Computed values

F-terminated Si(100)-(2×1) (one F per dimer atom), one impact of a neutral 75 eV Ar atom, normal incidence (polar angle 0°), impact parameter 0.1 Å to the highest atom (F), 0.11 Å to F 1.5 Å above the top and 0.60 Å to Si at the top, slab temperature 0 K, at the force maximum on the projectile by r2SCAN+rVV10 on r2SCAN geometries (remark: not checked against measurements; one trajectory, not a mean) -> potential energy relative to the slab at rest and the projectile at infinity 31.13 eV
free monolayer of h-BN, one impact of a neutral 25 eV H atom, incident along the normal, aimed at a point 0.1 Å from the highest B atom, on a line that passes 0.10 Å from B at the top and 1.38 Å from N at the top, slab at 0 K, at the moment of the greatest force on the projectile by r2SCAN+rVV10 on r2SCAN geometries (remark: not checked against measurements; one trajectory, not a mean) -> potential energy relative to the slab at rest and the projectile at infinity 22.76 eV
bare alpha-quartz SiO$_{2}$(0001) capped by Si–O–Si bridges, one impact of a neutral 25 eV Ne atom, incident along the normal, aimed at a point 0.1 Å from the highest Si atom, on a line that passes 1.57 Å from O at the top and 1.51 Å from O 0.1 Å below the top, slab at 0 K, at the moment of the greatest force on the projectile by DFT (r2SCAN) (remark: not checked against measurements; one trajectory, not a mean) -> potential energy relative to the slab at rest and the projectile at infinity 18.28 eV
fluorinated m-HfO$_{2}$($\bar{1}$11) slab with F coverage of 18.3 nm⁻², one impact of a neutral 5 eV F atom, incident along the surface normal, aim point 0.1 Å from the topmost Hf, trajectory 0.54 Å from F (1.8 Å above the top) and 0.10 Å from a top Hf, T = 0 K, at peak force on the projectile by r2SCAN+rVV10 on r2SCAN geometries (remark: not checked against measurements; one trajectory, not a mean) -> potential energy relative to the slab at rest and the projectile at infinity 2.28 eV